Simulation summary

Within PBE+D3(BJ), AlBN2 [P-6m2] (2 GPa) (remark: doubtful) is found to have a c lattice constant of 6.446 Å.
Mn9PtFe2 [P4/mmm] ([100] axis strained uniaxially by -1.5%) was studied in DFT (LDA), where its c lattice constant equals 10.38 Å, its mass per unit volume equals 10.70 g/cc, its average nearest-neighbor distance equals 2.396 Å, its shortest Fe–X distance (X in the first shell) equals 2.372 Å, its maximum distance from Fe to its first-shell neighbors equals 2.448 Å and its ⟨ε_⊥⟩ equals 0.529 %.
Within DFT-PBE, Mg14AlSb [P-6m2] (-1.2% biaxial strain in the (10-10) plane) is found to have a c lattice constant of 10.02 Å, a mass per unit volume of 2.288 g/cc, an average nearest-neighbor distance of 3.084 Å, a shortest Mg–X distance (X in the first shell) of 3.061 Å, a maximum distance from Mg to its first-shell neighbors of 3.238 Å and a strain perpendicular to the (10-10) plane of 1.136 %.
TaNbCo6 [P4/mmm] (-1% uniaxial strain along [100]) was studied in DFT-PBEsol, where its c lattice constant equals 7.194 Å, its mass per unit volume equals 11.35 g/cc, its average nearest-neighbor distance equals 2.525 Å, its shortest Ta–X distance (X in the first shell) equals 2.527 Å, its maximum distance from Ta to its first-shell neighbors equals 2.545 Å and its ⟨ε_⊥⟩ equals 0.330 %.
ZnHgSe2 [P3m1] ((10-10)-plane biaxial strain: -0.8%) was studied in DFT-r2SCAN, where its c lattice constant equals 6.875 Å, its mass per unit volume equals 6.811 g/cc, its average nearest-neighbor distance equals 2.505 Å, its shortest Se–X distance (X in the first shell) equals 2.442 Å, its maximum distance from Se to its first-shell neighbors equals 2.642 Å and its strain perpendicular to the (10-10) plane equals 0.880 %.
Within DFT (LDA), Zn3Cd2MgSe6 [P31m] ([1-100] axis strained uniaxially by +1.2%) is found to have a c lattice constant of 6.711 Å, a mass per unit volume of 5.293 g/cc, an average nearest-neighbor distance of 2.455 Å, a shortest Cd–X distance (X in the first shell) of 2.569 Å, a maximum distance from Cd to its first-shell neighbors of 2.597 Å and a ⟨ε_⊥⟩ of -0.398 %.
When unstrained SnAu (δ, NiAs type, P63/mmc) is measured, the density is 11.74 g/cm³. When unstrained SnAu (δ, P63/mmc) is measured, a = 4.323, c = 5.517 Å. delta-SnAu ([11-20] axis strained uniaxially by +2%) was studied in DFT-r2SCAN, where its c lattice constant equals 5.598 Å, its mass per unit volume equals 11.35 g/cc, its average nearest-neighbor distance equals 2.838 Å, its shortest Au–X distance (X in the first shell) equals 2.799 Å, its maximum distance from Au to its first-shell neighbors equals 2.887 Å and its ⟨ε_⊥⟩ equals -0.875 %.
CoFe2V [P4/mmm] ([100] axis strained uniaxially by -1.5%) was studied in DFT-PBEsol (remark: doubtful), where its c lattice constant equals 5.460 Å, its mass per unit volume equals 8.287 g/cc, its average nearest-neighbor distance equals 2.433 Å, its shortest Co–X distance (X in the first shell) equals 2.438 Å, its maximum distance from Co to its first-shell neighbors equals 2.883 Å and its ⟨ε_⊥⟩ equals 0.543 %.
Within DFT-PBEsol, AuLi2Mg3 [P-3m1] ((10-10)-plane biaxial strain: +0.75%) is found to have a c lattice constant of 5.777 Å, a mass per unit volume of 4.348 g/cc, an average nearest-neighbor distance of 2.788 Å, a shortest Li–X distance (X in the first shell) of 2.753 Å, a maximum distance from Li to its first-shell neighbors of 3.439 Å and a strain perpendicular to the (10-10) plane of -0.352 %.
Within DFT-r2SCAN, Ga2InAsSb2 [I-4m2] ([100] axis strained uniaxially by +1%) is found to have a c lattice constant of 18.35 Å, a mass per unit volume of 5.487 g/cc, an average nearest-neighbor distance of 2.620 Å, a shortest In–X distance (X in the first shell) of 2.785 Å and a maximum distance from In to its first-shell neighbors of 2.789 Å.
Within DFT-PBEsol, SnIn4Ag2 [I4mm] ((100)-plane biaxial strain: +2.4%) is found to have a c lattice constant of 31.72 Å, a mass per unit volume of 8.097 g/cc, an average nearest-neighbor distance of 3.002 Å, a shortest Ag–X distance (X in the first shell) of 2.853 Å, a maximum distance from Ag to its first-shell neighbors of 3.655 Å and a strain perpendicular to the (100) plane of -2.660 %.
In experiments on unstrained GeO2 (tetragonal, P42/mnm), a = 4.4, c = 2.9 Å and the density is 6.239 g/cm³ (298 K). Within DFT-r2SCAN, rutile GeO2 [P4_2/mnm] ((100)-plane biaxial strain: +1%) is found to have a c lattice constant of 2.907 Å, a mass per unit volume of 6.139 g/cc, an average nearest-neighbor distance of 1.892 Å, a shortest Ge–X distance (X in the first shell) of 1.892 Å, a maximum distance from Ge to its first-shell neighbors of 1.910 Å and a strain perpendicular to the (100) plane of -1.048 %.
TiSnPb2O6 [P4mm] ([100] axis strained uniaxially by -1%) was studied in DFT-PBEsol, where its c lattice constant equals 4.195 Å, its mass per unit volume equals 8.561 g/cc, its average nearest-neighbor distance equals 2.047 Å, its shortest O–X distance (X in the first shell) equals 1.762 Å, its maximum distance from O to its first-shell neighbors equals 2.175 Å and its ⟨ε_⊥⟩ equals 0.351 %.
TiZrBa2O6 [P4/mmm] ((100)-plane biaxial strain: +1%) was studied in DFT-PBE, where its c lattice constant equals 4.201 Å, its mass per unit volume equals 5.903 g/cc, its average nearest-neighbor distance equals 2.211 Å, its shortest Ti–X distance (X in the first shell) equals 2.002 Å, its maximum distance from Ti to its first-shell neighbors equals 2.101 Å and its strain perpendicular to the (100) plane equals -0.595 %.
ScGaN2 [P-4m2] (+4.5% uniaxial strain along [100]) was studied in DFT-PBEsol, where its c lattice constant equals 4.519 Å, its mass per unit volume equals 4.562 g/cc, its average nearest-neighbor distance equals 2.011 Å, its shortest Sc–X distance (X in the first shell) equals 2.070 Å, its maximum distance from Sc to its first-shell neighbors equals 2.089 Å and its ⟨ε_⊥⟩ equals -1.475 %.
MoReO6 [P4mm] ([100] axis strained uniaxially by +1%) was studied in DFT-PBEsol, where its c lattice constant equals 3.797 Å, its mass per unit volume equals 5.797 g/cc, its average nearest-neighbor distance equals 1.845 Å, its shortest O–X distance (X in the first shell) equals 1.799 Å, its maximum distance from O to its first-shell neighbors equals 1.998 Å and its ⟨ε_⊥⟩ equals -0.358 %.